compound, space group, theory, incompressibility [GPa]
Tl2Cu2Hf3Se8, "C2/m, monoclinic", DFT (r2SCAN), 34
BaLa2MgO5, Immm, DFT (r2SCAN), 116
Co16CuSi15, Fm-3m, DFT (r2SCAN), 238
Rb2PbO2, "P-1, triclinic", r²SCAN+rVV10, 24
Ca4CeN4, "C2/m, monoclinic", DFT (r2SCAN), 81
CeCu4Al8, "I4/mmm, tetragonal", r²SCAN+rVV10, 112
RbSmGeSe4, "P212121, orthorhombic", r²SCAN+rVV10, 24
In31TiTe16S32, "P1, triclinic", r²SCAN+rVV10, 20